We ran MS0 on VTaCoSi2 (I-4m2) (on the lattice of ZrTaCoSi2) and found that its net magnetic moment μ is 0.81 μ_B/atom. We ran HSE06 on Ti8Co7Ir (I4/mmm) and found that its net magnetic moment μ is 0.44 μ_B/atom.